Computed values

formula & system & theory & remark & Bader atomic charge Q of the attacked tantalum centre [e] & q$_{Bader}$(leaving O) [e] & q$_{Bader}$(O of the molecule) [e] & net Bader charge on the transferring H [e] \\
\hline
glassy Ta$_2$O$_5$ & reaction Ta-O + H2O → Ta-OH + H-O of one molecule with one Ta-O bond, molecule adsorbed but not yet reacted at one 2.05 Å bond chosen as representative, with 6 O around the target Ta and 3 Ta around the leaving O, at 108° and 124° to the bond & r2SCAN+rVV10 & a learned potential made the glass; other bonds change too & 2.94 & -1.25 & -1.30 & 0.67 \\